DFT results

With RPBE, we obtain for Al₅Cu₅Y₂ (Pmmm) an adsorption energy of Cl by RPBE of -2.125 eV.
With RPBE, we obtain for As₂Ti₃Zr (001) (I4mm) an adsorption energy of Cl by RPBE of -2.35 eV.
Calculations on AcAu₄Zn₆ (P6̄m2) with RPBE (remark: −2.58 eV on another face) yield an adsorption energy of Cl by RPBE of -1.67 eV.
Calculations on Al₃SiSr (001) (I4mm) (slab: large) with RPBE yield an adsorption energy of Cl by RPBE of -2.238 eV.
Calculations on GaMg₃Rh₃ (110) (Cmmm) with RPBE yield an adsorption energy of Cl by RPBE of -1.815 eV.
With RPBE, we obtain for TiZn₂Zr (001) (P4/mmm) an adsorption energy of Cl by RPBE of -2.74 eV.
Calculations on Cu₂LiS₂ (101̄1) (P3̄m1) (slab: large) with RPBE yield an adsorption energy of Cl by RPBE of 0.35 eV.
With RPBE, we obtain for the (001) surface of Ti3Cu4Al2 (Cmcm) (slab: large) an adsorption energy of Cl by RPBE of -1.772 eV.
Calculations on Mg₆NiO₈ (100) (Fm3̄m) with RPBE yield an adsorption energy of Cl by RPBE of -1.30 eV.
Calculations on Co₂ScSi₂ (103) (I4/mmm) (slab: large) with RPBE yield an adsorption energy of Cl by RPBE of -1.43 eV, an adsorption energy of OH by RPBE of -1.18 eV and an adsorption energy of Cl less that of OH by RPBE of -0.251 eV.
With RPBE, we obtain for CuMg₃Pd (010) (Cmcm) an adsorption energy of Cl by RPBE of -1.899 eV.
Calculations on the (0001) surface of Ti4GaAlN2 (P-6m2) (slab: large) with RPBE yield an adsorption energy of Cl by RPBE of -2.69 eV, an adsorption energy of OH by RPBE of -2.30 eV and an adsorption energy of Cl less that of OH by RPBE of -0.387 eV.
With RPBE, we obtain for GeTi₂ (112̄1) (P6̄2m) an adsorption energy of Cl by RPBE of -2.69 eV, an adsorption energy of OH by RPBE of -2.45 eV and an adsorption energy of Cl less that of OH by RPBE of -0.245 eV.
Calculations on the (021) surface of ScNi3Zn9 (C2/m) (slab: large) with RPBE yield an adsorption energy of Cl by RPBE of -1.62 eV.
Calculations on Au₂SrZn₉ (110) (I4₁/amd) (slab: large) with RPBE (remark: relaxed again to a volume 8% larger than its try's) yield an adsorption energy of Cl by RPBE of -1.72 eV, an adsorption energy of OH by RPBE of -0.91 eV and an adsorption energy of Cl less that of OH by RPBE of -0.81 eV.